Calculated properties

According to HSE06-D3(BJ)//r²SCAN+rVV10, the etch step (*O)3Zr(OH) + HCl(g) → (*O)3ZrCl + H2O(g) (HCl replacing OH; Zr in place of the reacting Si atom) on α-cristobalite SiO2(101) with 4.9 single silanols per nm² (1.63 nm² cell) has a calculated thin-slab energy gap before the reaction step, taking surface states into account of 7.52 eV, an E_HOMO − E_vac of the slab before reaction of -9.06 eV, a LUMO level of the slab before the etch step (E_vac = 0) of -1.54 eV, a calculated post-step slab gap (thin slab, incl. surface states, free of gaseous products) of 7.22 eV, a vacuum-referenced energy of the slab's highest occupied state after reaction and desorption of any volatile product of -9.04 eV and a slab LUMO energy vs. vacuum after reaction, with any gas-phase product removed of -1.82 eV.
According to HSE06-D3(BJ)//r²SCAN+rVV10, the etch step (*Ge)(*GeH)2GeH + HF(g) + H2O(g) → (*Ge)(*GeH)GeHF + *GeH2 + H2O(g) (HF breaking the Ge-Ge chain bond, with H2O as the proton's relay) on Ge(110):H (1 H per top Ge) (computational cell spanning 1.36 nm² in the surface plane) (remark: its k-points omit Γ, so the gap may be too wide) has a calculated thin-slab energy gap before the reaction step, taking surface states into account of 2.47 eV, an E_HOMO − E_vac of the slab before reaction of -5.13 eV, a LUMO level of the slab before the etch step (E_vac = 0) of -2.66 eV, a calculated energy gap Eg of the thin slab with its surface states at the transition state of 2.12 eV, a calculated post-step slab gap (thin slab, incl. surface states, free of gaseous products) of 2.44 eV and a vacuum-referenced energy of the slab's highest occupied state after reaction and desorption of any volatile product of -5.30 eV.
According to r²SCAN+rVV10, the etch step (*NH)2(*O)SiF + HF(g) + HF(g) → (*NH)(*O)SiF2 + *NH2 + HF(g) (HF breaking the Si-N back bond, with a second HF as the proton's relay) on non-crystalline Si2N2O with functional groups at areal densities of 1.7 nm⁻² (NH2), 3.4 nm⁻² (OH) and 3.4 nm⁻² (NH) (reactant geometry at the Si center: r(Si-F) = 1.59 Å, r(Si-O) = 1.64 Å, r(Si-N) = 1.69, 1.71 Å, the 1.71 Å bond dissociates, in-plane cell area 1.18 nm²) (remark: one patch of a glass that a learned potential made; one site of one small amorphous model; the surface is metastable, as it has a lower form) has a calculated thin-slab energy gap before the reaction step, taking surface states into account of 4.44 eV.
At the r²SCAN+rVV10 level, the etch step (*N)2(*NH)Si(OH) + HF(g) → (*N)2(*NH)SiF + H2O(g) (HF replacing OH, with a neighbouring group of the surface as the proton's relay) on β-Si3N4(0001) slab capped with 6.0 OH/nm² and 6.0 NH/nm² (computational cell spanning 1.50 nm² in the surface plane) (remark: one edge is a state of the slab's back; the surface is metastable, as it has a lower form) shows a calculated thin-slab energy gap before the reaction step, taking surface states into account of 4.63 eV and a calculated post-step slab gap (thin slab, incl. surface states, free of gaseous products) of 4.63 eV.
According to HSE06-D3(BJ)//r²SCAN+rVV10, the etch step (*Si)(*SiH)2SiF + HCl(g) → (*Si)(*SiH)SiClF + *SiH2 (HCl breaking the Si-Si chain bond) on Si(110):H (1 H per top Si) (computational cell spanning 1.25 nm² in the surface plane) (remark: its k-points omit Γ, so the gap may be too wide) has a calculated thin-slab energy gap before the reaction step, taking surface states into account of 2.51 eV, an E_HOMO − E_vac of the slab before reaction of -5.69 eV, a LUMO level of the slab before the etch step (E_vac = 0) of -3.18 eV, a calculated energy gap Eg of the thin slab with its surface states at the transition state of 2.43 eV and a calculated thin-slab energy gap with the products still on the surface, taking surface states into account of 2.49 eV.
According to HSE06-D3(BJ)//r²SCAN+rVV10, the etch step *Ga + *OH + HCl(g) → *Ga-Cl + H2O(g) (HCl turning OH into H2O) on GaN(10-10) with all top-layer Ga and N atoms singly terminated by OH and H, respectively (computational cell spanning 0.99 nm² in the surface plane) (remark: the saddle covers only a later part of the step) has a calculated energy gap Eg of the thin slab with its surface states at the transition state of 3.82 eV.
At the HSE06-D3(BJ)//r²SCAN+rVV10 level, the etch step (*Ge)(*GeF)(*Si)SiF + HF(g) → (*Ge)(*GeF)SiF2 + *SiH (HF breaking the Si-Si back bond) on dimerized Si0.5Ge0.5(100)-(2×1) with all dimer atoms singly capped by fluorine (reactant geometry at Si: r(Si–F) = 1.59, r(Si–Si) = 2.35, r(Si–Ge) = 2.39 and 2.47 Å, scissile bond 2.35 Å, A_cell = 1.22 nm²) (remark: its k-points omit Γ, so the gap may be too wide; one random arrangement of the alloy) shows a calculated thin-slab energy gap before the reaction step, taking surface states into account of 1.82 eV, an E_HOMO − E_vac of the slab before reaction of -7.38 eV, a LUMO level of the slab before the etch step (E_vac = 0) of -5.55 eV, a calculated energy gap Eg of the thin slab with its surface states at the transition state of 1.79 eV and a calculated thin-slab energy gap with the products still on the surface, taking surface states into account of 1.98 eV.
According to HSE06-D3(BJ)//r²SCAN+rVV10, the etch step (*C)3Si(OH) + HCl(g) → (*C)2SiCl(OH) + *CH (HCl breaking the Si-C back bond) on 4H-SiC(0001), with one OH on each top Si atom (0.98 nm² cell) (remark: on the hexagonally stacked one of this polytype's two terraces) has a calculated thin-slab energy gap before the reaction step, taking surface states into account of 3.38 eV, an E_HOMO − E_vac of the slab before reaction of -6.29 eV, a LUMO level of the slab before the etch step (E_vac = 0) of -2.91 eV and a calculated thin-slab energy gap with the products still on the surface, taking surface states into account of 3.33 eV.